Computed values

| compound | space group | system | theory | remark | E<sub>vac</sub> − E<sub>F</sub> [eV] |
|---|---|---|---|---|---|
| Rh<sub>2</sub>B | - | slab model of the (001) surface, t ≈ 8 Å, outermost Rh atoms replaced with Pd | optB88-vdW | - | 5.1 |
| HfSeTe | - | neutral Hf-site vacancy (next to 3 Se and 3 Te) in a sheet, 27 atoms/cell | r2SCAN | doubtful | 5.6 |
| LaRhSn2 | Cmcm | (100) surface, 9.0 Å film | HSE06 | - | 3.8 |
| ZnCuMg<sub>4</sub> | - | slab model of the (100) surface, t ≈ 13 Å, outermost Mg atoms replaced with Ca | PBEsol | - | 2.9 |
| AgCa<sub>2</sub> | - | slab model of the (10-10) surface, t ≈ 7 Å, outermost Ca atoms replaced with Sr | SCAN+rVV10 | - | 2.6 |
| hexagonal Cu<sub>2</sub>Hf | P6/mmm | (10-11) facet, 15.6-Å-thick slab | optB86b-vdW | - | 4.4 |
| tetragonal VHf<sub>2</sub>C<sub>3</sub> | I4/mmm | (001) facet, 13.3-Å-thick slab | optB88-vdW | - | 3.6 |
| BaPdSi | P213 | (001) surface, 10.0 Å film | r2SCAN | - | 2.9 |
| orthorhombic Y<sub>3</sub>GeTe<sub>2</sub> | Immm | (100) facet, 8.4-Å-thick slab | PBEsol | - | 3.5 |
| tetragonal InZrSc<sub>2</sub> | I4/mmm | (100) facet, 6.6-Å-thick slab | vdW-DF-cx | - | 3.5 |
| NbZr<sub>3</sub>Hf | - | slab model of the (010) surface, film thickness ~14 Å, plane indexed on the ordered lattice | HSE06 | - | 3.8 |
| PdIrHf<sub>2</sub> | - | slab model of the (001) surface, thickness: approx. 9 Å, indexing: ordered cell, substitution: Rh for outermost Ir | HSE06 | - | 4.1 |
| tetragonal MnTa<sub>4</sub>Si | P4/mcc | (101) facet, 7.8-Å-thick slab | LDA | - | 4.1 |
| tetragonal In<sub>2</sub>AsSb | P4/nmm | (101) facet, 8.5-Å-thick slab | TASK | doubtful | 3.9 |
| TiLiSi<sub>2</sub>O<sub>6</sub> pyroxene | - | (110) facet, 12.6-Å-thick slab | PBEsol | - | 3.3 |
| AgPd<sub>5</sub> | - | slab model of the (010) surface, t ≈ 12 Å, outermost Pd atoms replaced with Ni | r2SCAN | - | 4.6 |
| Hf2Rh6C | Fm-3m | (111) surface, 9.2 Å film | HSE06 | - | 5.1 |
| tetragonal AlCuCr | P4/nmm | (110) facet, 8.3-Å-thick slab | r2SCAN+rVV10 | - | 5.0 |
| monoclinic Sn<sub>4</sub>NiPd | P2<sub>1</sub>/c | (010) facet, 7.0-Å-thick slab | HSE06 | doubtful: the cells may differ in a second way, such as a distortion that only some of them made, so their differences needn't come from the stated change | 4.3 |
| ZrAuCu | P-6m2 | (11-20) surface, 13.4 Å film | HSE06 | - | 4.2 |
| Sc3S2 | R-3c | (0001) surface, 5.8 Å film | mBEEF | - | 4.4 |
| RuNbO4 | I41md | (110) surface, 9.6 Å film | PBEsol | doubtful | 6.2 |
| Pd<sub>2</sub>FeO<sub>6</sub> | - | substitutional Co on the Pd site in a sheet, sublattice concentration 1/8 | PBEsol | - | 6.9 |
| SrRhGa | P4/nmm | (100) surface, 13.1 Å film | PBEsol | - | 3.0 |
| NbSn2S6 | R-3 | sheet, 2 layers | PBEsol | doubtful: the cells may differ in a second way, such as a distortion that only some of them made, so their differences needn't come from the stated change | 6.1 |
| CoO2 | R-3m | sheet, 1 layer | rVV10 | - | 7.8 |
| monoclinic Al<sub>2</sub>GaMg<sub>2</sub> | P2/m | (001) facet, 6.9-Å-thick slab | r2SCAN | doubtful | 4.1 |
| Rh | - | slab model of the (001) surface, t ≈ 9 Å, outermost Rh atoms replaced with Ru | PBEsol | - | 5.2 |
| orthorhombic PdRuGeSi | Pmn2<sub>1</sub> | (010) facet, 11.3-Å-thick slab | rev-vdW-DF2 | doubtful | 4.9 |
| monoclinic PdTe<sub>5</sub> | P2/m | (100) facet, 15.3-Å-thick slab | r2SCAN | - | 4.9 |
| Ti2Rh | I4/mmm | (001) surface, 19.4 Å film | HSEsol | - | 4.4 |
| PdAuNiSn2 | P3m1 | (11-20) surface, 6.5 Å film | HSE06 | - | 4.5 |